First-principles data

1. RbNa5As2 (P3m1): BEEF-vdW volume per atom 30 Å³ per atom
2. CrFe5Zn2 (I4/mmm): PET-OMat-S (machine-learned potential) volume per atom 12 Å³ per atom
3. KLaTi2O6 (Amm2): DFT-PBEsol (remark: doubtful) effective mass of electrons 0.60 m_0
4. Mg2LuAu2Ga2 (R-3m): DFT-PBEsol enthalpy of formation -0.6 eV atom⁻¹
5. AgPbSeF (P4/nmm): DFT-r2SCAN (remark: doubtful: two programs disagree under PBEsol) effective mass of electrons 0.71 m_0
6. RuAl₂ (#139), +0.5% strain applied along the [001] axis: DFT-r2SCAN strain energy 0.232 meV atom⁻¹, uniaxial tensile stress (negative in compression) 1.180 GPa
7. Mo₈Cr (#139), under biaxial strain of -1% in the (001) plane: PET-OMAD-S (machine-learned potential) volume per atom 15 Å³ per atom
8. C₆H₈N₃O₅Re (#2): DFT (LDA) enthalpy of formation -0.8 eV atom⁻¹
9. Hf₃MoC₃N (#38): DFT-r2SCAN volume per atom 12 Å³ per atom
10. FeCo2B4 (Immm): DFT-PBEsol enthalpy of formation -0.3 eV atom⁻¹
11. Ta₆FeP₂ (#189), +1.12% shear deformation between [1-100] and [11-20]: vdW-DF-cx density of electronic states g(E) within roughly 0.2 eV on either side of the Fermi level 0.694 states/eV per atom
12. CuGeF₄ (#15), at 3 gigapascals: r2SCAN+rVV10 net magnetization 0.2 μB/atom
13. RbMgCrI₆ (#149): SCAN maximum site-projected spin moment 2.870 Bohr magnetons
14. YB12 (Fm-3m): PET-MAD-S 1.6 (machine-learned potential) enthalpy of formation -0.3 eV atom⁻¹
15. lanthanum fluoride (#194): DFT-HSE06 theoretical E_gap 9.4 eV; vs experimental value: LaF3 (P-3c1): band gap 9.7 eV
16. Sc₄GeSe₃ (#69): DFT-PBEsol volume per atom 20 Å³ per atom
17. Ca₂HfS₄ (#55): mBEEF reciprocal of the direction-averaged inverse hole effective mass 0.752 m_0
18. Cd₇S₅SeTe (#160): MACE-MPA-0 (machine-learned potential) frequency of the lowest Γ-point optical mode (negative values denote imaginary frequencies) 26.72 1/cm
19. Ni₃AgSb₂Bi (#8), +0.75% strain applied along the [001] axis: DFT (LDA) density of electronic states g(E) within roughly 0.2 eV on either side of the Fermi level 0.452 states/eV per atom
20. SrNbF₆ (#225): MS1 enthalpy of formation -3.3 eV atom⁻¹
21. FePt₂Ni (#10): DFT (LDA) (remark: without LO-TO splitting) top zone-centre optical mode 266 1/cm
22. ordered Sn₀.₅Ge₀.₅Bi₂Se₄, 2D slab: DFT-r2SCAN (remark: doubtful: it includes the strain energy of another functional's geometry) enthalpy of formation -0.4 eV atom⁻¹
23. Ta₃Ir₄Ag (#123): MACE-MPA-0 (machine-learned potential) frequency of the lowest Γ-point optical mode (negative values denote imaginary frequencies) 38.10 1/cm
24. FrAgSnCl₂F₄ (#5), under biaxial strain of +0.8% in the (001) plane: DFT-PBEsol theoretical E_gap 2.4 eV
25. TiVN₂ (#166), under biaxial strain of -1.5% in the (0001) plane: PBEsol+DMFT largest long-lived d-shell local moment in the paramagnetic state 0.626 Bohr magnetons, maximum equal-time d-shell moment 1.881 Bohr magnetons, mass enhancement factor 1.645
26. ordered BeZnS₀.₅Te₁.₅ (#160): DFT-PBEsol C13 32.03 GPa, C33 124.3 GPa, C44 28.91 GPa, Poisson's ratio (Voigt–Reuss–Hill average) 0.266, speed of sound (longitudinal, polycrystalline) 4.503 km/s, transverse sound velocity v_t of the polycrystalline aggregate 2.542 km/s
27. C₆H₆S₆ (#14), at 1.5 gigapascals: rVV10 reciprocal of the direction-averaged inverse hole effective mass 4.739 m_0
28. Pb₃Mg₂Se₅ (#166), under biaxial strain of +2% in the (11-20) plane: DFT-HSE06 theoretical E_gap 0.7 eV
29. tilasite (CaMgAsO₄F): DFT-PBEsol effective mass of electrons 0.48 m_0
30. C₁₄H₁₈Br₂At₂N₂ (#2): DFT-PBEsol (remark: without LO-TO splitting) top zone-centre optical mode 3101 1/cm
31. Ti₅Te₄ (#87), -3% strain applied along the [110] axis: PET-MAD-S 1.6 (machine-learned potential) strain energy 6.827 meV atom⁻¹, uniaxial tensile stress (negative in compression) -3.323 GPa
32. La₂MnIr₃As₄ (#115): DFT-HSE06 net magnetization 0.4 μB/atom